When Cu2MgSiS4 [Pmn21] is calculated with r²SCAN, static, by perturbation theory, the d_powder(ω = 0) is 2.68 pm/V and the max. static d_eff (all polarizations parallel) is 4.42 pm/V.